Relaxed structures from a DFT study of MgZnO2 (Pmc21) with Ta on 6.25% of the Zn sites (1.3×10²¹ cm⁻³); ordered alloy, periodic array of neutral dopants, at the undoped r2SCAN lattice

They can include metastable forms, forms that only their symmetry keeps from distorting, and reference structures, such as a clean host or a free molecule. Many lattices were held, and may come from another functional.

A doped cell (16 Mg, 32 O, 1 Ta and 15 Zn atoms), relaxed in r2SCAN on the undoped crystal's lattice:
64
Lattice="6.5291 5.614 5.1527 -6.5291 -5.614 5.1527 6.5291 -5.614 -5.1527" pbc="T T T"
Ta 8.161 -3.725 -2.704
Zn 4.777 -3.671 -2.635
Mg 3.241 -6.572 -2.492
O 3.264 -4.677 -1.966
O 6.547 -4.55 -2.005
Mg 0.008 -4.604 0.003
Mg 3.257 -4.604 0.003
Zn 5.009 -1.918 -0.023
Zn 1.632 -1.848 0.002
Mg 6.517 -4.691 0.063
Zn 8.161 -1.857 0.142
Zn 1.632 -7.587 0.224
O -0.117 -1.056 0.549
O 3.381 -1.056 0.549
O -0.026 -6.448 0.595
O 3.291 -6.448 0.595
O 4.92 -3.773 0.591
O 8.161 -3.779 0.562
O 1.632 -3.725 0.606
O 6.555 -0.899 0.671
O 9.768 -0.899 0.671
O 1.632 0.786 0.937
Mg -0.004 -6.492 2.543
Mg 3.269 -6.492 2.543
Mg -0.015 -0.967 2.498
Mg 3.28 -0.967 2.498
Zn 5.017 1.943 2.518
Zn -1.62 -3.717 2.582
Zn 1.632 -3.693 2.586
Zn 4.885 -3.717 2.582
Zn 8.161 -3.728 2.596
Zn 8.161 1.891 2.575
Mg 6.553 -0.958 2.66
O -1.592 -7.449 3.132
O -3.264 -4.706 3.146
O 6.528 -4.706 3.146
O 1.632 -1.78 3.138
O 3.247 1.064 3.147
O 0.014 -4.665 3.206
O 3.251 -4.665 3.206
O -1.621 -1.831 3.169
O 4.885 -1.831 3.169
O 6.53 0.937 3.187
O 1.632 -7.503 3.251
O 8.161 -1.893 3.3
Mg -3.189 -4.817 5.082
Mg 6.454 -4.817 5.082
Zn 1.632 -1.871 5.13
Zn 4.785 3.696 5.13
Mg 0.013 -4.657 5.17
Mg 3.252 -4.657 5.17
Zn -1.672 -1.867 5.152
Zn 4.937 -1.867 5.152
Mg 3.276 0.923 5.216
O -1.662 -3.781 5.715
O 4.926 -3.781 5.715
O 1.632 -3.74 5.744
O -0.006 -0.941 5.737
O 3.271 -0.941 5.737
O 4.874 1.841 5.743
Mg -0.003 -0.967 7.707
Mg 3.268 -0.967 7.707
O -1.672 -1.835 8.285
O 1.632 -1.843 8.311

A doped cell (16 Mg, 32 O, 1 Ta and 15 Zn atoms, net moment 1 μB), relaxed in r2SCAN on the undoped crystal's lattice:
64
Lattice="6.5291 5.614 5.1527 -6.5291 -5.614 5.1527 6.5291 -5.614 -5.1527" pbc="T T T"
Zn 4.75 -3.669 -2.634
Mg 3.253 -6.573 -2.512
Ta 8.161 -3.904 -2.356
O 6.403 -4.713 -2.079
O 3.256 -4.683 -1.956
O 8.161 -3.963 -0.394
Mg -0.002 -10.283 0.021
Mg 6.442 -4.71 0.047
Mg 0.013 -4.635 0.01
Mg 3.252 -4.635 0.01
Zn 1.632 -1.872 -0.011
Zn 4.951 -1.864 0.02
Zn 1.632 -7.4 0.192
O -0.081 -6.478 0.631
O 3.345 -6.478 0.631
O 1.632 -3.739 0.613
O 4.878 -3.742 0.601
O -0.018 -0.94 0.561
O 3.282 -0.94 0.561
O 6.563 -0.917 0.627
O 9.76 -0.917 0.627
O 1.632 -9.376 0.715
Zn 8.161 -2.152 0.666
Mg -0.008 -1.031 2.506
Mg 3.272 -1.031 2.506
Zn 5.044 1.945 2.519
Mg -3.278 -6.546 2.62
Mg -0.035 -6.522 2.574
Mg 3.299 -6.522 2.574
Zn -1.671 -3.747 2.601
Zn 1.632 -3.737 2.598
Zn 4.936 -3.747 2.601
Zn 8.161 -3.611 2.584
Mg 6.541 -0.959 2.641
Zn 8.161 1.865 2.573
O 1.632 -7.572 2.737
O 3.391 0.9 3.073
O -1.626 -7.462 3.177
O -3.285 -4.689 3.23
O 0.001 -4.679 3.194
O 3.264 -4.679 3.194
O 6.55 -4.689 3.23
O -1.622 -1.86 3.168
O 4.887 -1.86 3.168
O 1.632 -1.84 3.184
O 6.537 0.931 3.197
O 8.161 -1.707 3.425
Zn -1.627 -1.87 5.147
Zn 4.892 -1.87 5.147
Mg -3.263 -4.669 5.174
Mg 0.021 -4.676 5.156
Mg 3.243 -4.676 5.156
Zn 1.632 -1.861 5.179
Mg 3.352 0.904 5.2
Zn 4.843 3.75 5.172
O -1.62 -3.756 5.722
O 4.885 -3.756 5.722
O 1.632 -3.744 5.746
O -0.002 -0.93 5.794
O 3.267 -0.93 5.794
O 4.916 1.872 5.753
Mg 0.013 -0.932 7.772
O 1.632 -1.874 8.316
O -1.639 -1.848 8.33

A doped cell (16 Mg, 32 O, 1 Ta and 15 Zn atoms, net moment 1 μB), relaxed in r2SCAN on the undoped crystal's lattice:
64
Lattice="6.5291 5.614 5.1527 -6.5291 -5.614 5.1527 6.5291 -5.614 -5.1527" pbc="T T T"
Zn 4.853 -3.707 -2.584
Mg 3.242 -6.579 -2.509
Ta 8.161 -3.559 -2.299
O 3.267 -4.668 -1.995
O 6.585 -4.722 -1.939
Zn 8.161 -2.019 -0.062
Mg -0.005 -10.298 0.022
Mg 3.269 -4.588 -0.038
Zn 1.632 -1.859 0.014
Zn 4.993 -1.849 0.004
Zn 1.632 -7.421 0.109
Mg 6.497 -4.687 0.113
O -0.114 -6.446 0.475
O 3.379 -6.446 0.475
O 1.632 -3.742 0.601
O 4.89 -3.728 0.599
O -0.027 -0.942 0.595
O 3.292 -0.942 0.595
O 1.632 -9.444 0.713
O 6.58 -0.924 0.679
O 9.742 -0.924 0.679
O 8.161 -3.959 0.752
O 1.632 -7.354 2.258
Mg -0.088 -6.467 2.449
Mg 3.353 -6.467 2.449
Mg -0.006 -1.008 2.548
Mg 3.27 -1.008 2.548
Zn 8.161 1.884 2.544
Mg -3.277 -6.573 2.6
Zn -1.637 -3.738 2.588
Zn 1.632 -3.747 2.592
Zn 4.902 -3.738 2.588
Mg 6.551 -0.965 2.644
Zn 4.94 1.907 2.568
Zn 8.161 -3.753 2.68
O -1.617 -7.462 3.15
O -3.235 -4.713 3.223
O 0 -4.681 3.203
O 3.265 -4.681 3.203
O 6.5 -4.713 3.223
O -1.624 -1.865 3.155
O 1.632 -1.855 3.162
O 4.888 -1.865 3.155
O 3.208 0.892 3.214
O 6.527 0.946 3.157
O 8.161 -1.884 3.273
Zn -1.602 -1.9 5.132
Zn 4.867 -1.9 5.132
Mg 6.524 1.026 5.114
Mg -3.259 -4.684 5.175
Mg 0.015 -4.696 5.18
Mg 3.25 -4.696 5.18
Zn 1.632 -1.864 5.158
Zn 4.801 3.765 5.156
Mg 3.296 0.927 5.266
O 1.632 -3.745 5.726
O -1.636 -3.776 5.761
O 4.9 -3.776 5.761
O -0.003 -0.956 5.781
O 3.267 -0.956 5.781
O 4.904 1.886 5.751
Mg 0.012 -0.959 7.752
O 1.632 -1.868 8.336
O -1.647 -1.848 8.302

A doped cell (16 Mg, 32 O, 1 Ta and 15 Zn atoms), relaxed in r2SCAN on the undoped crystal's lattice:
64
Lattice="6.5291 5.614 5.1527 -6.5291 -5.614 5.1527 6.5291 -5.614 -5.1527" pbc="T T T"
Zn 4.737 -3.668 -2.653
Mg 3.245 -6.573 -2.54
Ta 8.162 -3.779 -2.392
O 6.468 -4.701 -2.205
O 3.263 -4.698 -1.957
O 8.166 -3.988 -0.477
Mg 6.457 -4.704 0.028
Mg 0.012 -4.648 0.009
Mg 3.255 -4.648 0.009
Zn 1.632 -1.889 -0.035
Zn 4.945 -1.866 0.009
Zn 1.634 -7.38 0.142
O 1.633 -3.751 0.599
O 4.888 -3.752 0.578
O -0.008 -0.944 0.561
O 3.273 -0.944 0.559
O 6.564 -0.911 0.603
O 9.759 -0.911 0.603
O -0.049 -6.502 0.654
O 3.315 -6.501 0.654
Zn 8.162 -2.151 0.657
O 1.633 -9.443 0.758
Zn 8.161 -3.634 2.527
Mg -0.036 -1.058 2.499
Mg 3.301 -1.058 2.497
Zn 5.058 1.946 2.499
Mg -3.282 -6.548 2.598
Mg -0.057 -6.482 2.595
Mg 3.323 -6.482 2.595
Zn -1.688 -3.745 2.584
Zn 1.632 -3.711 2.582
Zn 4.953 -3.745 2.585
Mg 6.549 -0.959 2.613
Zn 8.162 1.861 2.571
O 1.633 -7.516 2.886
O 3.328 0.912 2.945
O -1.627 -7.463 3.167
O -3.296 -4.693 3.22
O 6.56 -4.693 3.22
O -0.004 -4.646 3.185
O 3.269 -4.646 3.186
O -1.648 -1.859 3.164
O 4.912 -1.858 3.165
O 1.633 -1.798 3.157
O 6.531 0.917 3.195
O 8.162 -1.732 3.4
Mg 0.028 -4.665 5.145
Mg 3.237 -4.665 5.146
Zn -1.633 -1.866 5.144
Zn 4.899 -1.868 5.145
Mg -3.236 -4.687 5.156
Mg 6.502 -4.687 5.156
Zn 1.633 -1.861 5.158
Mg 3.344 0.905 5.174
Zn 4.85 3.749 5.162
O -1.616 -3.754 5.704
O 4.882 -3.754 5.706
O 1.633 -3.736 5.74
O 4.908 1.862 5.73
O -0.004 -0.919 5.769
O 3.271 -0.921 5.77
Mg 0.018 -0.934 7.75
O 1.633 -1.875 8.296
O -1.636 -1.849 8.32

A doped cell at another concentration (8 Mg, 16 O, 1 Ta and 7 Zn atoms), relaxed in r2SCAN on the undoped crystal's lattice:
32
Lattice="0 -5.614 5.1527 0 5.614 5.1527 -6.5291 0 -5.1527" pbc="T T T"
Ta -4.897 1.599 -2.244
O -4.897 -0.44 -1.827
Zn -4.897 -1.841 -0.261
O -4.897 1.713 -0.151
Mg -6.507 -4.749 -0.002
Mg -3.179 0.809 -0.008
O -3.262 -1.016 0.614
O -1.618 1.781 0.571
Zn -4.897 3.465 0.738
O -4.897 -4.205 1.003
Zn -1.352 -3.662 2.518
Mg -0.079 -0.883 2.541
Zn -1.913 1.952 2.518
Mg -3.186 4.731 2.541
Mg -6.494 -1.035 2.572
Mg -3.299 -1.035 2.572
Zn -4.897 2.122 2.945
O -4.897 -2.091 2.966
O -2.999 -4.533 3.133
O -0.265 1.081 3.133
O -1.622 -1.841 3.16
O -6.442 0.814 3.185
O -3.352 0.814 3.185
O -1.643 3.773 3.16
Zn -1.622 -1.956 5.138
Mg -0.085 0.809 5.145
Zn -1.642 3.658 5.138
Mg -3.286 0.865 5.15
O -3.243 -1.011 5.734
O -1.646 1.781 5.724
O -0.022 4.603 5.734
O -0.003 -1.016 5.767

A doped cell at another concentration (8 Mg, 16 O, 1 Ta and 7 Zn atoms, net moment 2 μB), relaxed in r2SCAN on the undoped crystal's lattice:
32
Lattice="0 -5.614 5.1527 0 5.614 5.1527 -6.5291 0 -5.1527" pbc="T T T"
O -4.897 -1.867 -2.006
Mg -6.492 -4.625 0.022
Zn -4.897 -1.851 0.006
Mg -3.189 0.912 0.029
Zn -4.897 3.802 0.006
O -4.897 1.829 0.368
O -3.244 -0.931 0.601
O -1.607 1.864 0.59
O -6.525 4.722 0.592
O -4.897 -3.711 0.764
Mg -0.027 -1.033 2.548
Zn -4.897 1.885 2.477
Mg -3.238 4.581 2.548
Zn -1.574 -3.729 2.56
Mg -3.233 -0.887 2.553
Zn -1.69 1.885 2.56
Ta -4.897 -3.772 2.915
O -4.897 -1.757 3.084
O -3.171 -4.785 3.193
O -1.67 -1.871 3.155
O -0.093 0.829 3.193
O -6.49 0.956 3.191
O -3.303 0.956 3.191
O -1.595 3.743 3.155
Zn -1.651 -1.872 5.141
Zn -1.614 3.742 5.141
Mg -0.076 0.912 5.182
Mg -3.302 0.989 5.174
O -3.269 -0.892 5.744
O -1.658 1.864 5.743
O -0.021 -0.931 5.754
Mg -0.032 -0.887 7.706

A doped cell at another concentration (8 Mg, 16 O, 1 Ta and 7 Zn atoms, net moment 1 μB), relaxed in r2SCAN on the undoped crystal's lattice:
32
Lattice="0 -5.614 5.1527 0 5.614 5.1527 -6.5291 0 -5.1527" pbc="T T T"
Ta -4.896 1.607 -2.258
O -4.895 -0.435 -1.802
Zn -4.895 -1.827 -0.26
O -4.896 1.722 -0.173
Mg -6.511 -4.758 -0.003
Mg -3.184 0.809 -0.026
O -3.257 -1.013 0.609
O -1.623 1.778 0.563
Zn -4.896 3.454 0.747
O -4.896 -4.221 0.994
Zn -1.346 -3.663 2.51
Mg -0.068 -0.889 2.54
Zn -1.916 1.951 2.51
Mg -3.193 4.725 2.54
Mg -6.498 -1.03 2.568
Mg -3.293 -1.03 2.567
O -4.895 -2.087 2.944
Zn -4.897 2.123 2.931
O -2.999 -4.532 3.114
O -0.263 1.08 3.113
O -1.617 -1.841 3.157
O -6.442 0.815 3.19
O -3.35 0.816 3.189
O -1.644 3.773 3.156
Zn -1.622 -1.958 5.135
Mg -0.079 0.81 5.127
Mg -3.28 0.857 5.149
Zn -1.638 3.656 5.134
O -3.243 -1.017 5.733
O -1.64 1.778 5.715
O -0.02 4.597 5.733
O -0.004 -1.013 5.763
